Calculated properties

| formula | symmetry | method | remark | energy of formation [eV per atom] |
|---|---|---|---|---|
| WCu7 | Fm-3m | r²SCAN | - | 0.4 |
| Pb4Se5Zn | R-3m | HSE06 | - | -0.6 |
| Al2Co8MoNb | P3m1 | GGA-PBEsol | - | -0.2 |
| Au2Ni6Pb11Sn | Pm | LDA | doubtful: it includes the strain energy of another functional's geometry | 0.1 |